- Ga$_2$Al$_3$PSb$_3$As (C2): MACE-MPA-0 (machine-learned potential) Hill shear modulus 29.36 GPa, E$_{VRH}$ 75.52 GPa, highest Γ-point phonon frequency of the simulation cell 364.3 cm^-1, formation energy referenced to the Imm2 phases of Ga$_2$Al$_3$PAs$_4$ and Ga$_2$Al$_3$PSb$_4$ 9.372 meV/atom, Poisson's ratio ν$_H$ in the Hill approximation 0.286, empirically predicted hardness H$_V$ 4.433 GPa
- Sr$_2$WO$_5$ (C2): DFT-r2SCAN Hill shear modulus 22.48 GPa, E$_{VRH}$ 60.29 GPa, Poisson's ratio ν$_H$ in the Hill approximation 0.341, longitudinal wave speed c$_L$ in a polycrystal 4.218 km s⁻¹, v$_t$ (polycrystal) 2.073 km s⁻¹, Debye temperature (elastic) 267.4 K
- HfSe$_2$I$_2$ (P$\bar{1}$): PET-OMat-S+D3(BJ) (machine-learned potential) Hill shear modulus 12.55 GPa, E$_{VRH}$ 31.24 GPa, highest Γ-point phonon frequency of the simulation cell 302.9 cm^-1, Poisson's ratio ν$_H$ in the Hill approximation 0.245
- chalcopyrite CdGeAs2 (I-42d): PET-MAD-S 1.6 (machine-learned potential) Hill shear modulus 29.68 GPa, E$_{VRH}$ 76.69 GPa, single-crystal elastic constant C11 91.96 GPa, single-crystal elastic constant C12 49.69 GPa, single-crystal elastic constant C13 48.30 GPa, single-crystal elastic constant C33 78.90 GPa; vs expt.: shear modulus = 28 GPa, Young's modulus = 74 GPa, C11 = 94.5 GPa (chalcopyrite, single crystal, 290 K, ultrasonic wave velocity), C12 = 60.5 GPa (single crystal), C13 = 59.6 GPa (single crystal), C33 = 83.4 GPa (tetragonal, single crystal, 298 K)
- Cd2Hg2SeTe2S (Cm): Stillinger-Weber (force field) Hill shear modulus 20.38 GPa, E$_{VRH}$ 53.52 GPa, highest Γ-point phonon frequency of the simulation cell 344.2 cm^-1, formation energy referenced to the P3m1 phases of Cd$_2$Hg$_2$SeTe$_3$ and Cd$_2$Hg$_2$SeS$_3$ 9.895 meV/atom, Poisson's ratio ν$_H$ in the Hill approximation 0.313, longitudinal wave speed c$_L$ in a polycrystal 3.299 km s⁻¹
- SnGe$_2$Si$_3$N$_8$ (Cc): DFT-PBEsol Hill shear modulus 92.95 GPa, E$_{VRH}$ 238.6 GPa, highest Γ-point phonon frequency of the simulation cell 1004 cm^-1, formation energy referenced to the Cc phases of Ge$_3$Si$_3$N$_8$ and Sn$_3$Si$_3$N$_8$ 3.437 meV/atom, Poisson's ratio ν$_H$ in the Hill approximation 0.283, empirically predicted hardness H$_V$ 14.04 GPa
- Pb$_2$Ta$_{15}$O$_{32}$ (R$\bar{3}$): MACE-MPA-0 (machine-learned potential) (remark: doubtful: the cell is unstable against strain in DFT) Hill shear modulus 24.74 GPa, E$_{VRH}$ 69.45 GPa, single-crystal elastic constant C11 203.6 GPa, single-crystal elastic constant C12 65.11 GPa, single-crystal elastic constant C13 88.52 GPa, single-crystal elastic constant C33 189.0 GPa
- alpha-Ta: SevenNet-0 (machine-learned potential) Hill shear modulus 10.81 GPa, E$_{VRH}$ 31.84 GPa, single-crystal elastic constant C11 227.3 GPa, single-crystal elastic constant C12 183.4 GPa, single-crystal elastic constant C44 6.44 GPa, Poisson's ratio ν$_H$ in the Hill approximation 0.473; vs expt.: shear modulus = 70 GPa, Young's modulus = 186 GPa (wire), C11 = 262 GPa (single crystal, 298 K), C12 = 161 GPa (bcc, single crystal, 298 K), C44 = 82 GPa (bcc), Poisson's ratio = 0.35 (annealed)
- Ag2Cu7Al3 (Imm2): EAM (force field) Hill shear modulus 23.54 GPa, E$_{VRH}$ 65.81 GPa, Poisson's ratio ν$_H$ in the Hill approximation 0.398, longitudinal wave speed c$_L$ in a polycrystal 4.399 km s⁻¹, v$_t$ (polycrystal) 1.811 km s⁻¹, Debye temperature (elastic) 251.4 K
- CdHg$_6$SeTe$_6$ (Imm2): PET-OMat-S+D3(BJ) (machine-learned potential) Hill shear modulus 13.21 GPa, E$_{VRH}$ 35.73 GPa, Poisson's ratio ν$_H$ in the Hill approximation 0.352, longitudinal wave speed c$_L$ in a polycrystal 2.779 km s⁻¹, v$_t$ (polycrystal) 1.329 km s⁻¹, Debye temperature (elastic) 137.0 K
- MnFe$_4$ (I4/mmm): PET-OMat-S (machine-learned potential) Hill shear modulus 81.60 GPa, E$_{VRH}$ 210.2 GPa, single-crystal elastic constant C11 232.1 GPa, single-crystal elastic constant C12 131.7 GPa, single-crystal elastic constant C13 131.2 GPa, single-crystal elastic constant C33 235.2 GPa
- CoPtNiCuAl$_4$ (I4mm): MACE-MPA-0 (machine-learned potential) Hill shear modulus 52.32 GPa, E$_{VRH}$ 142.0 GPa, highest Γ-point phonon frequency of the simulation cell 337.9 cm^-1, formation energy referenced to the P4mm phases of Co$_2$NiCuAl$_4$ and Pt$_2$NiCuAl$_4$ 8.959 meV/atom, Poisson's ratio ν$_H$ in the Hill approximation 0.357, longitudinal wave speed c$_L$ in a polycrystal 5.476 km s⁻¹
- Ti$_3$Pt$_2$PdZn$_2$Al (Amm2): MACE-MPA-0 (machine-learned potential) Hill shear modulus 50.61 GPa, E$_{VRH}$ 135.9 GPa, Poisson's ratio ν$_H$ in the Hill approximation 0.342, longitudinal wave speed c$_L$ in a polycrystal 4.717 km s⁻¹, v$_t$ (polycrystal) 2.309 km s⁻¹, Debye temperature (elastic) 309.6 K
- V3Cr5 (P4/mmm): PET-OMat-S (machine-learned potential) Hill shear modulus 70.28 GPa, E$_{VRH}$ 190.1 GPa, single-crystal elastic constant C11 383.3 GPa, single-crystal elastic constant C12 131.1 GPa, single-crystal elastic constant C13 131.9 GPa, single-crystal elastic constant C33 374.4 GPa
- Fe$_3$PdPtNi$_2$ (P$\bar{1}$): MACE-MPA-0 (machine-learned potential) Hill shear modulus 66.63 GPa, E$_{VRH}$ 177.6 GPa, highest Γ-point phonon frequency of the simulation cell 240.2 cm^-1, formation energy referenced to the C2/m phases of Fe$_3$Pt$_2$Ni$_2$ and Fe$_3$Pd$_2$Ni$_2$ 0.018 meV/atom, Poisson's ratio ν$_H$ in the Hill approximation 0.333, longitudinal wave speed c$_L$ in a polycrystal 4.979 km s⁻¹
- Ag$_3$Al$_2$GaS$_6$ (P31m): vdW-DF3-opt2 Hill shear modulus 29.46 GPa, E$_{VRH}$ 78.47 GPa, highest Γ-point phonon frequency of the simulation cell 409.9 cm^-1, Poisson's ratio ν$_H$ in the Hill approximation 0.332, longitudinal wave speed c$_L$ in a polycrystal 4.948 km s⁻¹, v$_t$ (polycrystal) 2.482 km s⁻¹
- Pt$_2$Ni$_2$Cu$_5$Al (C2): SevenNet-l3i5 (machine-learned potential) Hill shear modulus 45.74 GPa, E$_{VRH}$ 126.3 GPa, Poisson's ratio ν$_H$ in the Hill approximation 0.381, longitudinal wave speed c$_L$ in a polycrystal 4.609 km s⁻¹, v$_t$ (polycrystal) 2.022 km s⁻¹, Debye temperature (elastic) 291.7 K
- CsRbAu$_2$ (Amm2): PET-OMat-S (machine-learned potential) Hill shear modulus 6.61 GPa, E$_{VRH}$ 16.85 GPa, Poisson's ratio ν$_H$ in the Hill approximation 0.274, longitudinal wave speed c$_L$ in a polycrystal 1.829 km s⁻¹, v$_t$ (polycrystal) 1.022 km s⁻¹, Debye temperature (elastic) 98.92 K
- Pt$_5$PdCo$_2$Ni$_4$ (Imm2): PET-OMat-S (machine-learned potential) Hill shear modulus 89.21 GPa, E$_{VRH}$ 232.0 GPa, highest Γ-point phonon frequency of the simulation cell 234.2 cm^-1, Poisson's ratio ν$_H$ in the Hill approximation 0.300, longitudinal wave speed c$_L$ in a polycrystal 4.580 km s⁻¹, v$_t$ (polycrystal) 2.448 km s⁻¹
- Ti$_2$V$_2$Si$_2$C (Cm): MACE-MPA-0 (machine-learned potential) Hill shear modulus 64.05 GPa, E$_{VRH}$ 168.5 GPa, highest Γ-point phonon frequency of the simulation cell 528.3 cm^-1, Poisson's ratio ν$_H$ in the Hill approximation 0.316, longitudinal wave speed c$_L$ in a polycrystal 7.021 km s⁻¹, v$_t$ (polycrystal) 3.645 km s⁻¹
- CoPdNi$_3$ (Cm): EAM (force field) Hill shear modulus 59.29 GPa, E$_{VRH}$ 158.6 GPa, Poisson's ratio ν$_H$ in the Hill approximation 0.337, longitudinal wave speed c$_L$ in a polycrystal 5.025 km s⁻¹, v$_t$ (polycrystal) 2.490 km s⁻¹, Debye temperature (elastic) 364.9 K
- Sr$_6$AsP$_3$ (Cm): PET-OMAD-S (machine-learned potential) Hill shear modulus 16.76 GPa, E$_{VRH}$ 43.36 GPa, highest Γ-point phonon frequency of the simulation cell 234.8 cm^-1, formation energy referenced to the P$\bar{3}$m1 phases of Sr$_3$P$_2$ and Sr$_3$As$_2$ 1.647 meV/atom, Poisson's ratio ν$_H$ in the Hill approximation 0.294, longitudinal wave speed c$_L$ in a polycrystal 3.873 km s⁻¹
- Au$_4$Ag$_2$Cd$_3$ (C2/m): PET-OMAD-S (machine-learned potential) Hill shear modulus 25.82 GPa, E$_{VRH}$ 71.94 GPa, highest Γ-point phonon frequency of the simulation cell 146.4 cm^-1, Poisson's ratio ν$_H$ in the Hill approximation 0.393, longitudinal wave speed c$_L$ in a polycrystal 3.231 km s⁻¹, v$_t$ (polycrystal) 1.357 km s⁻¹
- NdAlGe$_2$ (P$\bar{3}$m1): MACE-MPA-0 (machine-learned potential) Hill shear modulus 21.39 GPa, E$_{VRH}$ 58.20 GPa, single-crystal elastic constant C11 94.25 GPa, single-crystal elastic constant C12 65.19 GPa, single-crystal elastic constant C13 49.75 GPa, single-crystal elastic constant C33 106.5 GPa
- Nb$_8$CN$_4$ (P4/mmm): PET-MAD-S 1.6 (machine-learned potential) Hill shear modulus 86.03 GPa, E$_{VRH}$ 230.2 GPa, single-crystal elastic constant C11 431.8 GPa, single-crystal elastic constant C12 137.8 GPa, single-crystal elastic constant C13 155.7 GPa, single-crystal elastic constant C33 374.1 GPa
- Ag$_4$Zn$_4$AlGa$_3$Te$_{12}$ (P1): PET-OMat-S (machine-learned potential) Hill shear modulus 16.80 GPa, E$_{VRH}$ 44.30 GPa, highest Γ-point phonon frequency of the simulation cell 311.7 cm^-1, formation energy referenced to the Cm phases of AgZnGaTe$_3$ and AgZnAlTe$_3$ -0.028 meV/atom, Poisson's ratio ν$_H$ in the Hill approximation 0.319, longitudinal wave speed c$_L$ in a polycrystal 3.393 km s⁻¹
- HfCl$_2$Br$_2$ (P2/c): r²SCAN+D3(BJ) Hill shear modulus 5.93 GPa, E$_{VRH}$ 15.33 GPa, Poisson's ratio ν$_H$ in the Hill approximation 0.293
- Ti$_5$MnIr$_6$ (P2/m): MACE-MPA-0 (machine-learned potential) (remark: not the ground state) Hill shear modulus 82.14 GPa, E$_{VRH}$ 219.4 GPa, Poisson's ratio ν$_H$ in the Hill approximation 0.336, longitudinal wave speed c$_L$ in a polycrystal 4.950 km s⁻¹, v$_t$ (polycrystal) 2.463 km s⁻¹, Debye temperature (elastic) 335.2 K
- Ni$_2$SnS$_4$ (Fd$\bar{3}$m): PET-OMat-S (machine-learned potential) Hill shear modulus 11.19 GPa, E$_{VRH}$ 31.95 GPa, single-crystal elastic constant C11 80.35 GPa, single-crystal elastic constant C12 70.76 GPa, single-crystal elastic constant C44 19.49 GPa, highest Γ-point phonon frequency of the simulation cell 287.1 cm^-1
- SrPb$_4$S$_5$ (Immm): PET-OMat-S (machine-learned potential) Hill shear modulus 27.29 GPa, E$_{VRH}$ 69.11 GPa, highest Γ-point phonon frequency of the simulation cell 225.1 cm^-1, Poisson's ratio ν$_H$ in the Hill approximation 0.266, longitudinal wave speed c$_L$ in a polycrystal 3.617 km s⁻¹, v$_t$ (polycrystal) 2.041 km s⁻¹
- Li$_3$Lu$_3$SeS$_5$ (Cm): DFT-HSE06 Hill shear modulus 31.89 GPa, E$_{VRH}$ 79.28 GPa, formation energy referenced to the R$\bar{3}$m phases of LiLuS$_2$ and LiLuSe$_2$ 3.498 meV/atom, Poisson's ratio ν$_H$ in the Hill approximation 0.243, longitudinal wave speed c$_L$ in a polycrystal 4.150 km s⁻¹, v$_t$ (polycrystal) 2.418 km s⁻¹
- Zr$_4$RhGe (I422): SevenNet-0 (machine-learned potential) Hill shear modulus 16.48 GPa, E$_{VRH}$ 47.36 GPa, single-crystal elastic constant C11 152.0 GPa, single-crystal elastic constant C12 115.3 GPa, single-crystal elastic constant C13 114.7 GPa, single-crystal elastic constant C33 135.8 GPa